According to ωB97M-V/SMD//B3LYP-D4, the third transition state in the aqueous cleavage of the Ge-F bond of Ge(OH)3-F by H2O2 (keeping its O-O bond) (3 further explicit waters, etchant at 1 mol/L, associative path; at this point: Ge-F breaks and 2 H transfers) has a Ge–F(leaving group) Wiberg bond index of 0.14, an IAO partial charge of the central Ge of 1.76 e and a leaving-fluorine IAO charge of -0.59 e.
According to ωB97M-V/SMD//B3LYP-D4, the intermediate in the aqueous cleavage of the Ge-F bond of [GeF4-F]⁻ by acid hydrolysis with H3O⁺ (3 further explicit waters, etchant at 1 mol/L, associative path; at this point: adduct) has a Ge–F(leaving group) Wiberg bond index of 0.49, an IAO partial charge of the central Ge of 1.89 e, a leaving-fluorine IAO charge of -0.58 e and a bond order (Wiberg) of the new Ge–O linkage of 0.40.
At the ωB97M-V/SMD//B3LYP-D4 level, the first transition state in the aqueous cleavage of the Ge-F bond of Ge(OH)3-F by HCl (3 further explicit waters, etchant at 1 mol/L, its parts already together, associative path; at this point: Ge-Cl forms) shows a Ge–F(leaving group) Wiberg bond index of 0.62, an IAO partial charge of the central Ge of 1.82 e, a leaving-fluorine IAO charge of -0.58 e and a WBI of the forming Ge–Cl bond of 0.12.